{"formula": "indium(II) telluride", "case": "2D form, on the lattice of InSe", "xc": "r2SCAN meta-GGA", "CBM depth below vacuum [eV]": 3.69}
{"formula": "HfSe2", "case": "sheet, +1% biaxial strain in its plane", "xc": "r2SCAN+SOC", "CBM depth below vacuum [eV]": 5.46}